SiF3CH3 adsorbed on Si-terminated hexagonal MoSi2(10-11); rev-vdW-DF2 (remark: this method missed its lab check); binding energy to the surface (negative if bound) -0.31 eV; formation energy referenced to gas-phase CH4, SiH4, HF and H2 -4.18 eV
HfCp2Cl2 adsorbed on 4H-SiC(0001), with one OH on each top Si atom, coverage 1.02 per nm², intact; rev-vdW-DF2//r2SCAN+rVV10 (remark: not checked against measurements; an idealized termination); ΔE_ads (negative means binding) -0.59 eV
SiF(CH3)3 adsorbed on Ru(0001); rev-vdW-DF2 (remark: this method missed its lab check); binding energy to the surface (negative if bound) -0.47 eV; formation energy referenced to gas-phase CH4, SiH4, HF and H2 -1.17 eV
PhMe adsorbed on Mo(110); RPBE//rev-vdW-DF2 (remark: the same calculation in rev-vdW-DF2 missed its lab check); binding energy to the surface (negative if bound) -0.81 eV; formation energy referenced to gas-phase CH4 and H2 6.87 eV